Simulation summary

formula  space group  system  theory  remark  result
Ca₂MoRe₂O₁₂  C2/c  -  r²SCAN  with most of the surface rearranged  Wulff-shape surface energy Σγ_hkl A_hkl/ΣA_hkl 0.33 J m⁻²; area fraction of the dominant facet family in the Wulff shape 33 %; flatness of the equilibrium crystal shape 1.41; equilibrium crystal shape (ECS) elongation 1.03; sphericity of the equilibrium crystal shape 0.89; formation energy at a particle size of 5 nm -2.307 eV/atom
ScCo₄B₄  P2/c  -  r²SCAN  -  bulk modulus 231 GPa
Al13O20  C2/m  compare: mixture  PBEsol  -  GGA-PBEsol atomic volume 9.65 Å^3/atom; PBEsol formation enthalpy ΔH_f at 0 K -2.981 eV/atom; highest PBEsol on-site magnetic moment 0.21 Bohr magnetons
(100) Hg₂SnSe₄ surface  I4̄  -  r²SCAN+rVV10  -  surface energy per unit area 0.6 J m⁻²
TaRh2Pt  P4/mmm  no spin  r²SCAN  -  D_calc 16.35 g/cm3; E_coh 6.85 eV/atom; N(E_F) 0.677 per eV per atom
(221̄) BiZnHf₂Ti₃NbO₁₆ surface  P1̄  -  band alignment in G0W0 (on r²SCAN's bands)  -  E_vac − E_VBM at the G0W0 level 8.24 eV; depth of the G0W0 conduction band minimum below the vacuum level at the most stable surface 5.30 eV
BiV4O8(AsO4)3  P-4  -  r²SCAN+rVV10  -  magnetization M 0.0 μB/atom
Ba₃Si₄C₆  P6/mmm  -  r²SCAN  -  bulk modulus 88 GPa
Ta₃AsS₆  P6₃/mcm  -  PBEsol  -  D_calc 7.33 g/cm3; energy relative to the most stable decomposition products 108 meV/atom; N(E_F) 0.20 per eV per atom
MgZn2S3  Cmc21  -  G0W0 with spin-orbit coupling  -  computed VBM–CBM gap 4.3 eV
ternary skutterudite Ge₃Ir₂S₃  R3̄  -  r²SCAN  -  formation energy from the elements -0.6 eV/atom
Sc₂Ni₂In  Cmmm  -  PBEsol  -  bulk modulus 100 GPa